DFT results

We ran r2SCAN on Sc2InO (Cmcm, no. 63) (remark: without scattering by electrons; metallic, and in good metals electrons carry most of the heat; the lattice part leaves out scattering by electrons, so may be too high) and found that its lattice thermal conductivity along a at 300 K by the Boltzmann equation in r2SCAN is 12.68 W/(m K), its lattice thermal conductivity along b at 300 K by the Boltzmann equation in r2SCAN is 4.74 W/(m K), its lattice thermal conductivity along c at 300 K by the Boltzmann equation in r2SCAN is 13.80 W/(m K), its mean lattice thermal conductivity with one isotope of each element at 300 K by the Boltzmann equation in r2SCAN is 10.42 W/(m K) and its lattice thermal conductivity in its best direction at 300 K by the Boltzmann equation in r2SCAN is 13.80 W/(m K). We ran r2SCAN on InAlO3 (P6_3/mmc, no. 194) and found that its lattice thermal conductivity along a at 300 K by the Boltzmann equation in r2SCAN is 30.14 W/(m K), its lattice thermal conductivity along b at 300 K by the Boltzmann equation in r2SCAN is 30.14 W/(m K), its lattice thermal conductivity along c at 300 K by the Boltzmann equation in r2SCAN is 26.21 W/(m K), its free path beyond which half of the heat is carried at 300 K by the Boltzmann equation in r2SCAN is 103.1 nm, its mean lattice thermal conductivity with one isotope of each element at 300 K by the Boltzmann equation in r2SCAN is 28.88 W/(m K) and its share of the heat-carrying phonons' scattering that is by four-phonon collisions at 300 K by the Boltzmann equation in r2SCAN is 2.8 %. When TlBS2 (R-3m, no. 166) is calculated with r2SCAN, the lattice thermal conductivity along a at 300 K by the Boltzmann equation in r2SCAN is 1.10 W/(m K), the lattice thermal conductivity along b at 300 K by the Boltzmann equation in r2SCAN is 1.10 W/(m K), the lattice thermal conductivity along c at 300 K by the Boltzmann equation in r2SCAN is 0.32 W/(m K), the free path beyond which half of the heat is carried at 300 K by the Boltzmann equation in r2SCAN is 3.2 nm, the mean lattice thermal conductivity with one isotope of each element at 300 K by the Boltzmann equation in r2SCAN is 0.85 W/(m K) and the share of the heat-carrying phonons' scattering that is by four-phonon collisions at 300 K by the Boltzmann equation in r2SCAN is 18.5 %. When MnVO4 (Imma, no. 74) is calculated with r2SCAN (remark: without scattering by spins), the lattice thermal conductivity along a at 300 K by the Boltzmann equation in r2SCAN is 18.53 W/(m K), the lattice thermal conductivity along b at 300 K by the Boltzmann equation in r2SCAN is 15.15 W/(m K), the lattice thermal conductivity along c at 300 K by the Boltzmann equation in r2SCAN is 4.99 W/(m K), the mean lattice thermal conductivity with one isotope of each element at 300 K by the Boltzmann equation in r2SCAN is 12.90 W/(m K) and the lattice thermal conductivity in its best direction at 300 K by the Boltzmann equation in r2SCAN is 18.53 W/(m K). When Al2WO6 (P4_2/mnm, no. 136) is calculated with r2SCAN, the lattice thermal conductivity along a at 300 K by the Boltzmann equation in r2SCAN is 14.56 W/(m K), the lattice thermal conductivity along b at 300 K by the Boltzmann equation in r2SCAN is 14.56 W/(m K), the lattice thermal conductivity along c at 300 K by the Boltzmann equation in r2SCAN is 12.29 W/(m K), the free path beyond which half of the heat is carried at 300 K by the Boltzmann equation in r2SCAN is 61.9 nm, the mean lattice thermal conductivity with one isotope of each element at 300 K by the Boltzmann equation in r2SCAN is 13.90 W/(m K) and the share of the heat-carrying phonons' scattering that is by four-phonon collisions at 300 K by the Boltzmann equation in r2SCAN is 3.6 %. We ran r2SCAN on CaGa10O16 (R3m, no. 160) and found that its lattice thermal conductivity along a at 300 K by the Boltzmann equation in r2SCAN is 3.97 W/(m K), its lattice thermal conductivity along b at 300 K by the Boltzmann equation in r2SCAN is 3.97 W/(m K), its lattice thermal conductivity along c at 300 K by the Boltzmann equation in r2SCAN is 5.55 W/(m K), its free path beyond which half of the heat is carried at 300 K by the Boltzmann equation in r2SCAN is 32.3 nm, its mean lattice thermal conductivity with one isotope of each element at 300 K by the Boltzmann equation in r2SCAN is 4.51 W/(m K) and its share of the heat-carrying phonons' scattering that is by four-phonon collisions at 300 K by the Boltzmann equation in r2SCAN is 8.5 %. When Cu2MgSnTe4 (I-42m, no. 121) is calculated with r²SCAN+rVV10, the lattice thermal conductivity along a at 300 K by the Boltzmann equation in r2SCAN is 6.46 W/(m K), the lattice thermal conductivity along b at 300 K by the Boltzmann equation in r2SCAN is 6.46 W/(m K), the lattice thermal conductivity along c at 300 K by the Boltzmann equation in r2SCAN is 5.08 W/(m K), the free path beyond which half of the heat is carried at 300 K by the Boltzmann equation in r2SCAN is 109.2 nm, the mean lattice thermal conductivity with one isotope of each element at 300 K by the Boltzmann equation in r2SCAN is 6.11 W/(m K) and the share of the heat-carrying phonons' scattering that is by four-phonon collisions in r2SCAN with dispersion forces at 300 K is 17.9 %. When BaSr2O3 (P-3m1, no. 164) is calculated with r2SCAN, the lattice thermal conductivity along a at 300 K by the Boltzmann equation in r2SCAN is 4.23 W/(m K), the lattice thermal conductivity along b at 300 K by the Boltzmann equation in r2SCAN is 4.23 W/(m K), the lattice thermal conductivity along c at 300 K by the Boltzmann equation in r2SCAN is 4.15 W/(m K), the free path beyond which half of the heat is carried at 300 K by the Boltzmann equation in r2SCAN is 19.2 nm, the mean lattice thermal conductivity with one isotope of each element at 300 K by the Boltzmann equation in r2SCAN is 4.22 W/(m K) and the share of the heat-carrying phonons' scattering that is by four-phonon collisions at 300 K by the Boltzmann equation in r2SCAN is 10.5 %.